Calculated properties

Formula  Space group  Theory  Result
C9H10BF3N3P  P21  r2SCAN+rVV10  V_zz at the B nucleus -0.71 ×10²¹ V/m²; asymmetry parameter η of the B EFG tensor 0.07; magnitude of e²qQ/h at the B site 0.700 MHz; highest nuclear quadrupole resonance frequency of boron 0.350 MHz; V_zz at the P nucleus -13.5 ×10²¹ V/m²; asymmetry parameter η of the P EFG tensor 0.73
C9H8Br2O3  P2_1  r2SCAN+rVV10 shifted to the HSE06 gap  index of refraction for a-polarized light (589 nm) 1.65; refractive index n for 589 nm light polarised normal to (001) 1.82; RI at 589 nm (along b) 2.04
HfMn2O6Sn  R3  r2SCAN+U  size of the spin moment per manganese atom with spin-orbit interaction included 4.17 Bohr magnetons
As2EuPt2  P4/nmm  r2SCAN  Drude plasma frequency 3.31 eV; root-mean-square Fermi velocity 3.42 ×10⁵ m/s; electrical resistivity times electron MFP 18.8 ×10⁻¹⁶ Ω m²; ħω_p,min 2.36 eV; largest principal value of ω_p 3.70 eV; electrical resistivity times electron mean free path (ρ·λ) for transport along the best axis 15.1 ×10⁻¹⁶ Ω m²